Calculated properties

Formula; Space group; Theory; Average P-site bond length (3 nearest neighbors) [Å]
SiGe5P8; Pm, #6; PBE; 2.356